In2O3 in the amorphous phase, In atom (bonded to 6 O at 2.05 to 2.47 Å), defect-free, quenched sample 1 by HSE06 on r2SCAN geometries (remark: such values missed their lab check, which had only other elements; a learned potential made the glass) → quadrupole coupling C_Q of ¹¹⁵In 217 MHz
S_Sc at the Al3Sc(111)/α-quartz SiO2(0001) coincidence interface with O-terminated SiO2, substituting on the most open Sc site, one solute atom per 0.87 nm², matched at 3:4 surface cells, rotated by 30°, SiO2 strained by 1.7% and 1.7% by r²SCAN (remark: not checked against measurements; an idealized interface, with no sites tried inside the SiO2; the partner has distorted; a lower structure may exist; the solute relaxes over 1 Å off that site) → segregation energy from a substitutional site in bulk Al3Sc (negative if bound) -2.67 eV
4H-SiC, Ni(i), 4H polytype, charge +1, spin 1/2, about Cs symmetry, nucleus: Ni with 4 C at 1.90 to 2.07 Å and 6 Si at 2.22 to 2.37 Å, part of the defect and with the most spin by HSE06 (remark: not checked against measurements) → quadrupole coupling eQVzz/h of ⁶¹Ni -52.8 MHz, field-gradient asymmetry η 0.23
gaseous Fe(CO)2(NO), name: dicarbonyl(nitrosyl)iron by B2GP-PLYP-D3(BJ)//ωB97X-D3(BJ) (remark: not checked against measurements; a ground state's spin is unsure) → adiabatic electron affinity 1.90 eV
amorphous Ga2O3, Ga atom (bonded to 5 O; 3.73 Å from the defect) at interstitial H (charge +1; as a hydroxyl; nearest metals Ga at 2.3 Å, Ga at 2.6 Å, Ga at 2.7 Å, Ga at 2.8 Å and Ga at 2.9 Å) by r²SCAN (remark: such values missed their lab check; a learned potential made the glass; includes a lasting rearrangement of the glass) → quadrupole coupling C_Q of ⁷¹Ga 18.0 MHz, field-gradient asymmetry η 0.31
CF2O_ads on rhodium (111) by rev-vdW-DF2 → shortest bond from adsorbate O to surface Rh 2.17 Å, shortest bond from adsorbate C to surface Rh 2.04 Å, O-C bond length within the adsorbate 1.36 Å, C-F bond length within the adsorbate 1.38 Å
bare Mo(110) versus amorphous Si3N4 with 4.3 NH2 and 4.3 NH per nm², initial uptake of MoCl5 after the inhibitor p-toluidine (100 Pa; a full layer wherever it stays), precursor at 10 Pa by transition-state theory on optB88-vdW//r2SCAN+rVV10 (no better than guessing on published processes) (remark: r2SCAN+rVV10 missed its lab check on sticking probabilities; first steps on ideal surfaces, not a film's selectivity; one patch of a glass that a learned potential made; the slab has a lower form; this approach missed its lab check on selectivity; uptake on Mo(110) may be too high; uptake on Si3N4 may be too high) → log10 of the uptake rate on Mo(110) over that on Si3N4 (250 °C) 0.0, log10 of the uptake rate on Mo(110) over that on Si3N4 (400 °C) 0.0, log10 of the uptake rate on Mo(110) over that on Si3N4 (550 °C) -0.3
bilayer ZrSe2 (antiparallel, AbC AcB stacking), sites lettered from the bottom, anions in capitals by optB86b-vdW (remark: not checked against measurements; sensitive to the choice of valence shells) → interlayer spacing between the facing atomic planes 3.072 Å